Simulation summary

1. (101) surface of α-cristobalite SiO2 with 4.9 fluorine atoms per square nanometer, etch step (*O)SiF3 + COF2(g) → *OCOF + SiF4(g) (COF2 breaking the last Si-O back bond; once the site has reacted with 2 HF), 1.63 nm² supercell: HSE06-D3(BJ)//r2SCAN+rVV10 with a CCSD(T) cluster correction (remark: not checked against measurements; a better way to the gas may need less) energy required to desorb the volatile reaction product 0.26 eV